DFT results

| Formula | Symmetry | Method | Result |
|---|---|---|---|
| Ba7Ta3O15 | P1 | r2SCAN meta-GGA | computed slope of the minimum direct gap vs. ln(V/V_0) 0.20 eV; inverse volume compressibility 81.8 GPa |
| intermetallic SrCaAu2 | Amm2, No. 38 | r2SCAN meta-GGA | Ca quadrupolar coupling magnitude 0.675 MHz; max. NQR freq. (Ca) 0.138 MHz |
| intermetallic Zr8CuAg3 | P4/mmm, No. 123 | r2SCAN meta-GGA | shortest Zr–Cu distance 2.85 angstrom; shortest Zr–Ag distance 3.02 angstrom |
| La1 N2 Pa1 Te1 | I4mm, No. 107 | r2SCAN meta-GGA | electric field gradient V_zz at N 1.33 ×10²¹ V/m²; asymmetry parameter η of the N EFG tensor 0.49; N quadrupolar coupling magnitude 0.658 MHz; max. NQR freq. (N) 0.573 MHz; electric field gradient V_zz at Te 1.20 ×10²¹ V/m²; asymmetry parameter η of the Te EFG tensor 0.00 |
| intermetallic Sr2Ni2Ir | Immm, No. 71 | r2SCAN meta-GGA | unscreened free-carrier plasma energy ħω_p 3.58 eV; lowest principal unscreened plasma frequency 1.19 eV; position of the lowest plasmon resonance 6.99 eV; quasi-static Q_LSPR (−ε_1/ε_2) at 633 nm 0.01; total solar absorptance of an opaque surface 48 %; VLT (10 nm film) 32 % |
| C10H11NO4S | P-1, No. 2 | r²SCAN+rVV10 shifted to the HSE06 gap | index of refraction at 589 nm for light polarized 21° from the c-axis 1.59; refractive index at 589 nm for light polarized at 44° to a 1.84; refractive index n at 38° from [010] (λ = 589 nm) 1.98 |
| bismuth scandium chromium oxide (BiScCr2O6) | R3, No. 146 | r²SCAN+U | E_f -2.45 eV/atom |
| Zr6MnSi2 | P-62m | r2SCAN meta-GGA | computed energy gap 0.00 eV |
| GdC6N9 | Cmcm | r2SCAN meta-GGA | m_e* (DOS) 18 m_e; 300 K effective density of conduction-band states N_C 1.9e+21 per cm³; energy offset of the next same-spin conduction band 0.00 eV; energy distance to the bottom of the conduction band of opposite spin 0.20 eV; effective mass (holes) 6.8 m_e; hole density-of-states effective mass 6.2 m_e |
| V4Fe3Ru | P4/mmm | r2SCAN meta-GGA | volume per atom 12.7 Å³/atom |
| Cu1 Ge1 La1 N1 | P4/nmm, No. 129 | r2SCAN meta-GGA | E_f -0.86 eV/atom |
| C1 Te1 Y2 | R3m, No. 160 | r2SCAN meta-GGA | occupation n_4d per Y atom 1.9; occupation n_2p per C atom 3.4; E_F-referenced center of mass of the occupied C 2p partial DOS -1.52 eV; occupation n_5s per Te atom 1.6; E_F-referenced center of mass of the occupied Te 5s partial DOS -11.28 eV; occupation n_5p per Te atom 4.6 |
| intermetallic Ni9Zn2Sn | P4/mmm, No. 123 | r2SCAN meta-GGA | imaginary dielectric function ε_2 (interband only) at 3 eV 8.6; imaginary dielectric function ε_2 (interband only) at 5 eV 7.6 |
| Bi5 Br1 O7 | Cmce, No. 64 | r²SCAN+rVV10 shifted to the HSE06 gap | direct optical absorption onset E_onset at 1 μm⁻¹ 4.12 eV; computed absorption edge offset above E_g 0.16 eV; direct optical absorption onset E_onset at 10 μm⁻¹ 4.44 eV; α_direct at λ = 589 nm 0.00 per μm; theoretical maximum power conversion efficiency of a 0.5 μm thick solar cell from direct absorption 0.0 % |
| BaGa2UCl8 | Pmmm | r²SCAN+rVV10 | hole effective mass along a 1.2 m_e; hole effective mass along the c axis 1.7 m_e; hole effective mass along b 3.5 m_e |
| AcFe2PaO8 | I-4m2 | r²SCAN+U | E_f -2.55 eV/atom |
| intermetallic LaNiCuSn2 | P4/nmm, No. 129 | r2SCAN meta-GGA | E_f -0.56 eV/atom |
| palladium tin telluride (Pd15Sn4Te) | P4/mmm, No. 123 | r2SCAN meta-GGA | volume per atom 16.2 Å³/atom |
| EuAgP4O12 | P21/c | r2SCAN meta-GGA | occupation n_3p per P atom 1.1; VBM-referenced center of mass of the occupied P 3p partial DOS -6.44 eV; occupation n_2p per O atom 4.9; VBM-referenced center of mass of the occupied O 2p partial DOS -3.80 eV |
| calcium copper aluminum oxide (Ca2CuAlO5) | Ima2, No. 46 | r2SCAN meta-GGA | occupation n_3d per Cu atom 8.9; E_F-referenced center of mass of the occupied Cu 3d partial DOS -4.00 eV; occupation n_3p per Al atom 0.7; E_F-referenced center of mass of the occupied Al 3p partial DOS -4.44 eV; occupation n_2p per O atom 5.2; E_F-referenced center of mass of the occupied O 2p partial DOS -3.17 eV |
| Co2RhPt | I4/mmm | r2SCAN meta-GGA | volume per atom 13.1 Å³/atom |
| calcium zinc arsenide (Ca2ZnAs2) | Ibam, No. 72 | HSE06 hybrid DFT | computed minimum direct band gap 1.34 eV; computed electronic band gap E_g with SOC included 0.85 eV |
| cubic BaFeO3 | Pm-3m, No. 221 | HSE06 hybrid DFT | max. abs. magnetic moment per Fe atom (within atomic spheres) 3.62 μB |
| Br2 Cl3 N1 Sm4 | C2/m, No. 12 | r²SCAN+rVV10 | volume per atom 24.6 Å³/atom |
| MgIr4Ga3 | P4/mmm | r2SCAN meta-GGA | average atomic basin volume of magnesium from Bader analysis 4.6 Å^3; average atomic basin volume of iridium from Bader analysis 19.2 Å^3; average atomic basin volume of gallium from Bader analysis 9.9 Å^3 |
| CrNbO4 | C2/m | r²SCAN+U | electric field gradient V_zz at Cr 0.61 ×10²¹ V/m²; asymmetry parameter η of the Cr EFG tensor 0.94; Cr quadrupolar coupling magnitude 2.20 MHz; max. NQR freq. (Cr) 1.25 MHz; electric field gradient V_zz at Nb 1.46 ×10²¹ V/m²; asymmetry parameter η of the Nb EFG tensor 0.99 |
| CaNiCu | Cm | r2SCAN meta-GGA | stiffness coefficient c46 2.1 GPa |
| Ba2Ca2OSe2F2 | I4/mmm | r2SCAN meta-GGA | occupation n_5p per Ba atom 6.0; VBM-referenced center of mass of the occupied Ba 5p partial DOS -11.72 eV; occupation n_2p per O atom 5.4; VBM-referenced center of mass of the occupied O 2p partial DOS -1.52 eV; occupation n_4p per Se atom 5.4; VBM-referenced center of mass of the occupied Se 4p partial DOS -0.93 eV |
| Y2VO5 | C2/c | r²SCAN+U | electric field gradient V_zz at V 5.15 ×10²¹ V/m²; asymmetry parameter η of the V EFG tensor 0.93; V quadrupolar coupling magnitude 6.47 MHz; max. NQR freq. (V) 1.26 MHz |
| calcium platinum gallium germanide (Ca3PtGa3Ge2) | P-62m, No. 189 | r2SCAN meta-GGA | mean Bader charge on calcium atoms 1.35 e; mean Bader charge on platinum atoms -1.56 e; mean Bader charge on gallium atoms 0.07 e; mean Bader charge on germanium atoms -1.35 e |
| Li4Sr3Sn2N6 | C2/m | r2SCAN meta-GGA | m_e* (DOS) 0.27 m_e; 300 K effective density of conduction-band states N_C 3.6e+18 per cm³; spacing of the two lowest CBs 1.84 eV; effective mass (holes) 1.4 m_e; hole density-of-states effective mass 4.4 m_e; valence-band effective DOS at 300 K 2.3e+20 per cm³ |
| intermetallic TiVMn | Amm2, No. 38 | r2SCAN meta-GGA | plasma frequency ω_p 2.21 eV; RMS Fermi velocity 1.93 ×10⁵ m/s; ρλ 21.7 ×10⁻¹⁶ Ω m²; lowest plasma frequency ω_p 1.86 eV; ħω_p (max) 2.40 eV; resistivity scaling figure of merit ρλ for the best axis 19.1 ×10⁻¹⁶ Ω m² |